crystal & symmetry & system & functional & lattice thermal conductivity (a) [W/(m K)] & lattice thermal conductivity (b) [W/(m K)] & lattice thermal conductivity (c) [W/(m K)] \\
\hline
F6 In1 Pt1 & P-1 & T = 300 K & r²SCAN & 3.9 & 5.5 & 7.1 \\